Q: What does r²SCAN give for Al2Mg2BaN4 (Cm, no. 8)?
A: The C11 is 235 GPa, the C12 is 87.4 GPa, the C13 is 73.8 GPa, the C22 is 273 GPa, the C23 is 89.5 GPa and the C33 is 228 GPa.

Q: What does r2SCAN+SOC give for conduction-band electrons in Zr3SiO8 (I-42m, no. 121)?
A: The Seebeck coefficient S at T = 900 K and doping concentration 1e+18 cm⁻³ is -848 μV/K, the Seebeck coefficient S at T = 900 K and doping concentration 1e+19 cm⁻³ is -650 μV/K, the Seebeck coefficient S at T = 900 K and doping concentration 1e+20 cm⁻³ is -452 μV/K and the Seebeck coefficient S at T = 900 K and doping concentration 1e+21 cm⁻³ is -257 μV/K.